Simulation summary

Task: estimate the DFT-PBEsol result for cubic YZrMo4 (space group F-43m, #216).
Answer: DOS within ~0.4 eV of EF 0.874 states/eV per atom

Task: estimate the DFT-PBEsol result for monoclinic Sn2Si5GeC2 (space group Cm, #8).
Answer: DOS within ~0.4 eV of EF 0.264 states/eV per atom

Q: What does DFT-PBEsol give for a neutral Zn vacancy (8-fold site) in Y4Zn3In (space group R-3m) (32-atom cell)?
A: The DOS within ~0.4 eV of EF is 0.878 states/eV per atom.

Task: estimate the r2SCAN+SOC result for monoclinic SnPd7Te8 (space group P2/m, #10) (middle dopant pair).
Answer: DOS within ~0.4 eV of EF 0.530 states/eV per atom